Formula & Space group & Functional & Formation energy [eV/atom] \\
\hline
orthorhombic ZnAlB$_4$ & Immm & SevenNet-l3i5 (machine-learned potential) & 0.12 \\
rhombohedral ordered Sn$_{0.5}$Ge$_{0.125}$Si$_{0.375}$ & R3m & BEEF-vdW & 0.22 \\